Computed values

When the (11-20) surface of YCu2As2 (P-3m1) (8.1 Å film) is calculated with DFT-HSE06 (remark: doubtful: it includes the strain energy of another functional's geometry), the specific surface energy is 0.9 J/m². When ZnMgS2 (110) (I-42d, No. 122) (d_slab = 9.8 Å) is calculated with r2SCAN+D4, the specific surface energy is 0.7 J/m². When the (100) surface of TiIrAl2 (I-4m2) (9.7 Å film) is calculated with DFT-r2SCAN, the specific surface energy is 2.0 J/m². When Cu2AuSiS4 (100) (I-42m, No. 121) (d_slab = 10.7 Å) is calculated with MACE-MPA-0 (machine-learned potential), the specific surface energy is 0.3 J/m². When PbSrSe2 (110) (P4/mmm, No. 123) (d_slab = 15.4 Å) is calculated with vdW-DF3-opt2 (remark: doubtful: it includes the strain energy of another functional's geometry), the specific surface energy is 0.3 J/m². We ran PET-OMAD-S (machine-learned potential) on Bi2Sr3 (11-20) (P-3m1, No. 164) (d_slab = 5.6 Å) and found that its specific surface energy is 0.4 J/m². When the (100) surface of AgIn2AsSe2 (I-4m2) (10.7 Å film) is calculated with DFT-r2SCAN, the specific surface energy is 0.5 J/m². When Sn5PbSe6 (010) (C2/m, No. 12) (d_slab = 12.7 Å) is calculated with MACE-MPA-0 (machine-learned potential), the specific surface energy is 0.2 J/m².